* Ti$_2$Rh$_2$AsP [#115], constrained to the Zr$_2$Rh$_2$AsP lattice: hybrid DFT (HSE06) computed band gap 1.6 eV